Calculated properties

compound	space group	case	functional	theoretical E_gap [eV]
CdAg2TiS4	#82	cell parameters taken from MgAg2TiS4	DFT-LDA	0.92
BaSr2ZnTe4	P2/m	-	MN15	2.31
BaAgBiTe3	#11	cell parameters taken from BaAgBiSe3	r²SCAN	1.27
OF2	I41/amd	at 0.5 GPa	rVV10	2.37
BaCu2SiS4	#121	-	PBEsol+D3+SOC	1.08
TaNb2P3	Imm2	-	HISS	0.00
HfTiTe4	#119	-	HSE	0.00
SrTiF6	#166	-	r²SCAN	4.91